Calculations on Hg3Zn3Se2S4 (P-4m2) with r2SCAN+rVV10 yield a bulk modulus K of 67 GPa. Calculations on Ni₃PtSi₄ (P2₁/m) with r2SCAN yield a bulk modulus K of 184 GPa. Calculations on HfNbC (Pmn2₁) with r2SCAN yield a bulk modulus K of 208 GPa. Calculations on TlIn2Se4 (Fd-3m) with r2SCAN yield a bulk modulus K of 49 GPa. With r2SCAN+U, we obtain for Zr₂TiO₃ (P6̄2m) a bulk modulus K of 185 GPa. With r2SCAN, we obtain for CdAlSiAs₃ (P3₁) a bulk modulus K of 69 GPa. With r2SCAN, we obtain for Ti₃N₂Cl₂ (R3̄m) a bulk modulus K of 52 GPa. When YVO4 (I41/amd) is measured, the bulk modulus is 138 GPa. With r2SCAN+rVV10, we obtain for yttrium orthovanadate (I4₁/amd) a bulk modulus K of 144 GPa.